DFT results

| Crystal | System | Functional | Remark | Theoretical supercell bandgap at the Γ point in the transition state [eV] |
|---|---|---|---|---|
| H-free a-SiO_xC_y with 9 at.% C (cell composition Si42C10O64) | reaction Si-O + H2S → Si-SH + H-O of one molecule with one Si-O bond, at one 1.67 Å bond picked as typical, with the attacked Si bonded to 3 O and 1 C, and the leaving O to 2 Si at an angle of 131° to the bond | PBE0-D3(BJ) on r2SCAN+rVV10 geometries | the glass is a bond-switching model; the highest of 2 saddles | 5.37 |